Calculated properties

- amorphous Hf88Ta12 oxide: r²SCAN+rVV10 (remark: a learned potential made the glass) density (d) 9.312 g cm⁻³, Young's modulus 145 GPa, average cation coordination number 6.41, average bond length d_avg 2.095 Å, formation energy per atom -3.63 eV atom⁻¹
- SiZrON glass (36.8 at.% Si, 2.8 at.% Zr, 23 at.% O and 37.5 at.% N): r²SCAN+rVV10 (remark: a learned potential made the glass) density (d) 3.052 g cm⁻³, Young's modulus 184 GPa, average cation coordination number 4.13, average bond length d_avg 1.748 Å, formation energy per atom -1.75 eV atom⁻¹
- glassy Fe–Co–Y–P (68 at.% Fe, 16 at.% Co, 5 at.% Y and 11 at.% P): r²SCAN (remark: a learned potential made the glass) density (d) 7.214 g cm⁻³, average bond length d_avg 2.617 Å, formation energy per atom -0.0748 eV atom⁻¹
- zirconium silicon titanium hafnium oxide glass (Zr0.48Si0.22Ti0.18Hf0.12O2): r²SCAN with HSE06's shift (remark: a learned potential made the glass) calculated E_Tauc 4.45 eV, n at 633 nm 2.071
- yttrium strontium hafnium oxide glass (Sr/(Y+Sr+Hf) = 0.25, Hf/(Y+Sr+Hf) = 0.23): r²SCAN with HSE06's shift (remark: a learned potential made the glass) calculated E_Tauc 5.18 eV, n at 633 nm 1.952
- SiAlON glass (27 at.% Si, 11.6 at.% Al, 41.8 at.% O and 19.7 at.% N): r²SCAN (remark: a learned potential made the glass) ε_s 6.63
- ZrHfLuON glass (24.7 at.% Zr, 9.8 at.% Hf, 4.7 at.% Lu, 30.4 at.% O and 30.4 at.% N): r²SCAN+rVV10 (remark: a learned potential made the glass) density (d) 7.227 g cm⁻³, Young's modulus 155 GPa, average cation coordination number 5.88, average bond length d_avg 2.168 Å, formation energy per atom -2.66 eV atom⁻¹
- indium tin silicon oxide glass (Sn/(In+Sn+Si) = 0.31, Si/(In+Sn+Si) = 0.22): r²SCAN+rVV10 (remark: a learned potential made the glass) density (d) 5.769 g cm⁻³, Young's modulus 98.1 GPa, average cation coordination number 5.29, average bond length d_avg 2.033 Å, formation energy per atom -2.03 eV atom⁻¹
- aluminum hafnium oxide glass (Hf/(Al+Hf) = 0.18): r²SCAN (remark: a learned potential made the glass) ε_s 10.4
- hafnium strontium barium silicon oxide glass (Sr/(Hf+Sr+Ba+Si) = 0.27, Ba/(Hf+Sr+Ba+Si) = 0.18, Si/(Hf+Sr+Ba+Si) = 0.05): r²SCAN with HSE06's shift (remark: a learned potential made the glass) calculated E_Tauc 5.43 eV, n at 633 nm 1.883
- amorphous Sn61Si18Ga11Zn10 oxide: r²SCAN (remark: a learned potential made the glass) ε_s 13.6
- As–Sb–Te–S glass (18 at.% As, 31 at.% Sb, 10 at.% Te and 41 at.% S): r²SCAN with HSE06's shift (remark: a learned potential made the glass) n at 1550 nm 3.251
- tantalum barium oxide glass (Ba/(Ta+Ba) = 0.25): r²SCAN (remark: a learned potential made the glass) ε_s 16.5
- hafnium magnesium oxide glass (Mg/(Hf+Mg) = 0.08): r²SCAN+rVV10 (remark: a learned potential made the glass) density (d) 9.178 g cm⁻³, Young's modulus 159 GPa, average cation coordination number 6.34, average bond length d_avg 2.101 Å, formation energy per atom -3.69 eV atom⁻¹
- hafnium lanthanum tungsten oxide glass (La/(Hf+La+W) = 0.23, W/(Hf+La+W) = 0.2): r²SCAN (remark: a learned potential made the glass) ε_s 18.0
- amorphous Ge50S25Se25: r²SCAN (remark: a learned potential made the glass) ε_s 17.6